Calculated properties

With r2SCAN+rVV10 on rev-vdW-DF2 geometries, we obtain for an ordered monolayer of the amine C12H27N (R-NH2 → RNH2*, R = dodecyl) on bare WC(0001), ending in W (molecular coverage 3.9 nm⁻², 2 per periodic cell) (remark: not checked against measurements) an average reaction energy per adsorbate (uncoated surface and gas as reference, negative = favourable) of -2.14 eV and a φ (uncoated substrate) of 5.15 eV.
Calculations on the O_{C}–Ge_{Si} pair in 4H-silicon carbide (lowest-energy configuration for each charge state) with DD-r2SCAN (remark: not checked against measurements) yield a lowest eigenvalue of the elastic dipole tensor in charge state +1, with the Fermi level at the VBM (positive for lattice expansion) of -1.8 eV, an intermediate principal value of the elastic dipole tensor (positive = expansive) for charge state +1, Fermi level at the VBM of 2.8 eV and an elastic dipole tensor, max. principal value (q = +1, EF at VBM, > 0 for expansion) of 14.9 eV.
With RPBE on rescaled PBEsol geometries, we obtain for the W impurity on the (111) surface of Ir (iridium) (space group Fm-3m, No. 225) (referenced to tungsten replacing a surface-layer iridium atom in the middle of the terrace, one solute per 8.1 Å of step, on unreconstructed vicinal (332) with terraces of width 12.5 Å and close-packed B steps exposing triangular microfacets) (remark: not checked against measurements) a substitutional site energy at a step-edge Ir position of 0.10 eV, a site energy E_site of an impurity substituting for an outermost-layer Ir atom at the bottom of the step of -0.47 eV, an energy of the adatom site at the step, with the extra Ir atom at its bulk chemical potential of 1.15 eV and a terrace adatom site energy E_site (bulk reference for the extra host Ir atom) of 1.99 eV.
With PBEsol ΔSCF on r2SCAN+rVV10 geometries, we obtain for a C atom (in a molecule with no bond to the surface; bonded to 2 H, N and C; one of 8 alike) of intact adsorbed Hf(NEt2)4 on surface-hydroxylated (0001) α-Al₂O₃ (areal density of bridging OH = 15.3 nm⁻²) (θ = 0.73 nm⁻²) (remark: its lab check passed, but had no case like this) a C 1s BE (vs. E_vac of the adsorbate-free surface, one-point calibration to experiment) of 289.91 eV.